Calculated properties

Task: estimate the PBE+D3(BJ) result for NbMoSe2S2 [P3m1] (2:2 superlattice) (remark: doubtful).
Answer: density of states within about 0.4 eV of the Fermi level 0.383 states/eV per atom

Q: What does PET-MAD-S 1.6 (machine-learned potential) give for Al4SbAs3 [P3m1]?
A: The elastic constant C44 is 29.72 GPa, the highest zone-centre vibration of the computed cell is 373.4 cm⁻¹, the Poisson's ratio (Hill average) is 0.265, the Vickers hardness (empirical estimate) is 5.348 GPa, the longitudinal speed of sound in a polycrystal is 5.365 km/s and the transverse speed of sound in a polycrystal is 3.034 km/s.

Task: estimate the HSE06@PBE result for a sheet of WSTe.
Answer: calculated smallest direct gap 2.279 eV

Task: estimate the r2SCAN result for MnNi3Zn4 [P4/mmm].
Answer: net moment 0.40 μB/atom